DFT results

BaW31 (Fm-3m) was studied in DFT (PBEsol), where its net magnetic moment μ equals 0.00 μ_B/atom.
rhombohedral WTi4C4N (R-3m) was studied in r2SCAN meta-GGA, where its net magnetic moment μ equals 0.00 μ_B/atom.
Within r2SCAN meta-GGA, tetragonal InAsS4 (I-4) is found to have a net magnetic moment μ of 0.00 μ_B/atom.
Within DFT (PBEsol), tetragonal AgNiTi4 (P4/mmm) is found to have a net magnetic moment μ of 0.00 μ_B/atom.
Within DFT (PBEsol), hexagonal InV2N (P6_3/mmc) is found to have a net magnetic moment μ of 0.00 μ_B/atom.
orthorhombic ordered Sr0.5Ca0.5Cd2 (Imm2) was studied in r2SCAN meta-GGA, where its net magnetic moment μ equals 0.00 μ_B/atom.
Within r2SCAN meta-GGA, cubic RuReTi2 (Fm-3m) is found to have a net magnetic moment μ of 0.00 μ_B/atom.
Within r2SCAN meta-GGA, PrCo2Ge2 (I4/mmm) (remark: 4f moments left out) is found to have a net magnetic moment μ of 0.00 μ_B/atom.
Within r2SCAN+rVV10, Sb2OSe2 (C2/m) is found to have a net magnetic moment μ of 0.00 μ_B/atom.
trigonal Nb3Se2 (P-3m1) was studied in r2SCAN+D4, where its net magnetic moment μ equals 0.00 μ_B/atom.
Within DFT-LDA, Cr3Si-type Nb3Si is found to have a net magnetic moment μ of 0.00 μ_B/atom.
cubic Ti7LuN8 (Fm-3m) was studied in r2SCAN meta-GGA, where its net magnetic moment μ equals 0.00 μ_B/atom.
Within HSEsol, triclinic Zn8Cd7SrTe12Se4 (P1) is found to have a net magnetic moment μ of 0.00 μ_B/atom.
monoclinic AlK3Se3 (P2_1/c) was studied in r2SCAN+rVV10, where its net magnetic moment μ equals 0.00 μ_B/atom.
Within r2SCAN meta-GGA, β-BiCsS2 is found to have a net magnetic moment μ of 0.00 μ_B/atom.
cubic HfP (Fm-3m) was studied in r2SCAN meta-GGA, where its net magnetic moment μ equals 0.00 μ_B/atom.
Within HSE06 hybrid DFT, tetragonal ordered ZnSn0.5Ge0.5Sb2 (I-4) is found to have a net magnetic moment μ of 0.00 μ_B/atom.
W (Pm-3n) was studied in r2SCAN meta-GGA, where its net magnetic moment μ equals 0.00 μ_B/atom.
Within r2SCAN+rVV10, tetragonal Rb2SiTe5 (I4/mcm) is found to have a net magnetic moment μ of 0.00 μ_B/atom.
Within r2SCAN+rVV10, rhombohedral PbGe2I6 (R-3) is found to have a net magnetic moment μ of 0.00 μ_B/atom.
Within r2SCAN meta-GGA, caledonite (Pb5Cu2(CO3)(SO4)3(OH)6) is found to have a net magnetic moment μ of 0.00 μ_B/atom.
monoclinic Cu3CoY4 (Pm) was studied in r2SCAN meta-GGA, where its net magnetic moment μ equals 0.00 μ_B/atom.
Within r2SCAN meta-GGA, ZnTi6N4 (P-3m1) (remark: the magnetic order is undecided) is found to have a net magnetic moment μ of 0.05 μ_B/atom.
Within r2SCAN+rVV10, tetragonal Bi4O4Se3 (P4/mmm) is found to have a net magnetic moment μ of 0.00 μ_B/atom.
Fe14InSn (P4/mmm) was studied in r2SCAN meta-GGA, where its net magnetic moment μ equals 2.38 μ_B/atom.
Within r2SCAN+D4, monoclinic Sb2S (P2_1/m) is found to have a net magnetic moment μ of 0.00 μ_B/atom.
CuC3N3H4Cl (P-1) was studied in r2SCAN+rVV10, where its net magnetic moment μ equals 0.00 μ_B/atom.
Within r2SCAN+rVV10, orthorhombic Ga2Ta4N (Pbam) is found to have a net magnetic moment μ of 0.00 μ_B/atom.
triclinic MnAg18N6Se5O18 (P1) was studied in r2SCAN meta-GGA (remark: the magnetic order is undecided), where its net magnetic moment μ equals 0.02 μ_B/atom.
Within r2SCAN+rVV10, orthorhombic AlGaInSb3 (Imm2) is found to have a net magnetic moment μ of 0.00 μ_B/atom.
Within r2SCAN meta-GGA, tetragonal AlW2Si3 (P4mm) is found to have a net magnetic moment μ of 0.00 μ_B/atom.
Ti2Be3Zn (P63/mmc) was studied in r2SCAN meta-GGA, where its net magnetic moment μ equals 0.42 μ_B/atom.